In2AlN3 in P-3m1, (11-20) surface, 9.4 Å film / HISS / E_vac − E_VBM: 5.16 eV
NbVO5 in Pnma, Ge substituting for O (site 3 of 4), 1 in 20 / HSE06 / unit-cell edge length a: 11.78 Å / lattice constant b: 5.619 Å / unit-cell edge length c: 7.129 Å / ⟨dNN⟩ at the dopant site: 1.937 Å / volume change per atom: 3.453 %
TiVO4 in Pmma, orthorhombic, (001) surface, film thickness 9.4 Å / HISS (remark: doubtful: it includes the strain energy of another functional's geometry) / E_surf: 1.74 J/m2
LiNbO3-type ZnTiO3, point defect In_Zn, 1 of 8 replaced / optB88-vdW / total spin moment ms of the cell: 0.999 Bohr magnetons / maximum local spin moment: 0.141 Bohr magnetons
LaPd2Au in Pmma, orthorhombic, point defect Hf_La, 1 of 8 replaced / r2SCAN+D3(BJ) / average DOS within approximately ±0.4 eV of the Fermi level: 0.382 states/eV per atom
ZrMnPt2, (100)-oriented slab, approx. thickness 8 Å, Ti instead of the outermost Mn / PBEsol (remark: doubtful) / workfunction: 4.18 eV
SrYIr4 in F-43m, Ba substituting for Sr, 1 in 4 / optPBE-vdW / average DOS within approximately ±0.4 eV of the Fermi level: 0.817 states/eV per atom
GaAlAsSb in Pmm2, (010) surface, 14.6 Å film / HSE06 / computed Eg (direct): 1.449 eV